1. AP-stacked bilayer MgI2 along the sliding path from AbC AcB to AbC BaC, site letters run upward through the stack, cations lowercase and anions uppercase: rev-vdW-DF2 (remark: not checked against measurements; sensitive to the choice of valence shells) shear DW energy (FK model) 0.435 eV/nm, formation energy of a tensile domain wall within the FK model 0.715 eV/nm, tensile domain-wall width w from the Frenkel-Kontorova (FK) model 5.33 nm
2. antiparallel bilayer of CdI2-type PbBr2 sliding from AbC AcB to AbC BaC stacking, site letters run upward through the stack, cations lowercase and anions uppercase: r2SCAN+rVV10 (remark: not checked against measurements) shear DW energy (FK model) 0.371 eV/nm, formation energy of a tensile domain wall within the FK model 0.601 eV/nm, tensile domain-wall width w from the Frenkel-Kontorova (FK) model 3.58 nm
3. a bilayer of α-In2Se3-type In2S3 (fourfold side down) on α-In2Se3-type In2S3 (fourfold side up) sliding from AcBbA BcCaB to AcBbA CaAbC stacking, at -2% biaxial strain, sites lettered from the bottom, anions in capitals: DFT-LDA (remark: not checked against measurements; a layer's own planes slip at some shifts, so it may keep its form only by symmetry) shear DW energy (FK model) 0.664 eV/nm, formation energy of a tensile domain wall within the FK model 1.248 eV/nm, tensile domain-wall width w from the Frenkel-Kontorova (FK) model 6.89 nm
4. untwisted (0°) bilayer GaS under in-plane interlayer translation from AbbA BccB to AbbA CaaC, 1 GPa out-of-plane compression, bottom-to-top site notation, anions capitalized: DFT-LDA (remark: not checked against measurements) shear DW energy (FK model) 0.919 eV/nm, formation energy of a tensile domain wall within the FK model 1.491 eV/nm, tensile domain-wall width w from the Frenkel-Kontorova (FK) model 5.48 nm
5. bilayer of BiTeBr (Te-Bi-Br from the bottom) on BiTeBr (Br-Bi-Te from the bottom) sliding from AcB CaB to AcB AbC stacking, site letters run upward through the stack, cations lowercase and anions uppercase: r2SCAN+rVV10 (remark: not checked against measurements) shear DW energy (FK model) 0.537 eV/nm, formation energy of a tensile domain wall within the FK model 0.886 eV/nm, tensile domain-wall width w from the Frenkel-Kontorova (FK) model 4.67 nm